Simulation summary

Crystal	Space group	Case	Theory	Remark	Result
AlN	P63mc	lattice Al atom given an initial recoil energy, wurtzite, coordinated by 4 N, 192-atom supercell at 0 K, recoil direction about 3° from [11-20] and 33° from the direction to a bonded neighbor, impact parameter 0.2 Å with the Al atom 3.1 Å ahead, single trajectory at a recoil energy of 61.6 eV	r2SCAN molecular dynamics	-	recoil atom kinetic energy after 3.22 fs 54.84 eV; recoil atom kinetic energy after 4.87 fs 46.08 eV; recoil atom kinetic energy after 7.24 fs 36.70 eV; recoil atom kinetic energy after 10.62 fs 23.42 eV; recoil atom kinetic energy after 16.82 fs 10.81 eV; recoil atom kinetic energy after 24.48 fs 8.16 eV
EtCp adsorbed on Ir(211)	-	-	r2SCAN+rVV10//rev-vdW-DF2	the same calculation in rev-vdW-DF2 missed its lab check	formation energy relative to CH4(g) and H2(g) 4.58 eV
gaseous LaCl2(OiPr)	-	name: dichloro(isopropoxo)lanthanum	PBE0-D3(BJ)//ωB97X-D3(BJ)	not checked against measurements	vertical ionization potential 9.57 eV; IE_ad 8.94 eV; vertical electron affinity (VEA) 0.99 eV; adiabatic EA 1.04 eV; anion vertical detachment energy 1.20 eV
the gas-phase dissociation HfCp2(NH2) → HfCp(NH2) + Cp	-	-	PBE0-D3(BJ)//ωB97X-D3(BJ)	not checked against measurements	ΔE_diss(0 K) 4.66 eV